DFT results

aqueous [PtCl3(OH)]²⁻, square planar, singlet / ωB97M-V/SMD//B3LYP-D4 with 12 explicit outer waters / total intrinsic atomic orbital (IAO) charge on the outer waters -0.43 e
[SnF3(OH)3]²⁻(aq), octahedral coordination, spin singlet / ωB97M-V/SMD//B3LYP-D4 with 12 explicit outer waters / total intrinsic atomic orbital (IAO) charge on the outer waters -0.44 e
monocation [Cu(C3H5O3)(H2O)4]⁺ in water solution, octahedral, doublet, ligand bound by 1 alcohol OH and 1 carboxyl O, protonated at coordinated alcohol O; ligand, in any protonation state: L-lactate / ωB97M-V/SMD//B3LYP-D4 with 12 explicit outer waters / total intrinsic atomic orbital (IAO) charge on the outer waters 0.34 e
dication [Cr(NO3)(H2O)5]²⁺ in water, octahedral, quartet, ligand bound by 1 O; ligand, in any protonation state: nitrate / ωB97M-V/SMD//B3LYP-D4 with 12 explicit outer waters / total intrinsic atomic orbital (IAO) charge on the outer waters 0.70 e